Computed values

r2SCAN+rVV10 gives the (0001) surface of Mg2AgB2 in R-3m a surface formation energy of 1.19 J m-2.
GLLB-SC gives Li2In4AlAs3Se4 in I-4m2 a theoretical difference between the direct and fundamental band gaps (GLLB-SC) of 0.00 eV.
r2SCAN+rVV10 gives BeAlB in F-43m (temperature: 300, grain: 20) (remark: without scattering by electrons) a κL along the highest-κ direction at 300 K (r2SCAN, BTE) of 30.05 W/m·K, a directionally averaged lattice thermal conductivity κl at 300 K for a monoisotopic composition (Peierls–Boltzmann equation, r2SCAN) of 30.52 W/m·K, a BTE-calculated LTC along the a axis at 300 K using r2SCAN of 30.05 W/m·K, a κL along b at 300 K (r2SCAN, phonon BTE) of 30.05 W/m·K and a lattice thermal conductivity along the c axis at 300 K (BTE, r2SCAN) of 30.05 W/m·K.
r2SCAN+U, with PBEsol+U's ε∞ gives Sr2MnO4 in I4/mmm an εs of 23.0.